Q: What does r2SCAN+rVV10 give for C2H2 adsorbed on Si(100)-(2×1), with one Cl on each dimer atom (coverage 0.85 per nm², intact) (remark: at best metastable, as a reacted form is lower in r2SCAN+rVV10)?
A: The shortest non-bonded adsorbate C to surface Cl distance is 3.57 Å, the largest adsorption-induced change in C-C bond length is 0.001 Å and the largest change in d(C–H) from the free to the adsorbed molecule is 0.001 Å.